crystal & case & method & remark & result \\
\hline
the gas-phase dissociation AsMe2(NHMe)⁺ → AsMe2⁺ + NHMe & - & ωB97M-V//ωB97X-D3(BJ) & not checked against measurements & 0 K dissociation energy 2.85 eV \\
amorphous HfO₂ surface with an OH density of 6.7 nm⁻² & reaction WCl5 → WCl4* + Cl*, surface cell area 1.19 nm², p = 10 Pa & transition-state theory on HSE06-D3(BJ)//r2SCAN+rVV10 & r2SCAN+rVV10 missed its lab check on sticking probabilities; a higher saddle may lie on the way; includes a rearrangement of the surface; one patch of a glass that a learned potential made; other bonds change too & Arrhenius Ea of the reaction from the adsorbed state at 250 °C 0.25 eV; log10 of the first-order rate constant for reaction of the adsorbed species, in s⁻¹, at 250 °C 9.5; log10(forward TOF / s⁻¹) at 250 °C, without the back reaction 4.1 \\
gas-phase dissociation 4-FC6H4NH2⁺ → C6H4F (SMILES Fc1cc[c]cc1) + NH2⁺ & parent molecule: 4-fluoroaniline & ωB97M-V//ωB97X-D3(BJ) & not checked against measurements & 0 K dissociation energy 8.00 eV \\
Mg–Sc pair (neutral atoms, isolated) & lowest electronic state found, head-on collision, vs. center-of-mass energy & scalar-relativistic Hartree-Fock & not checked against measurements & r_min at 1000 eV 0.4198 Å; r_min at 3000 eV 0.2598 Å \\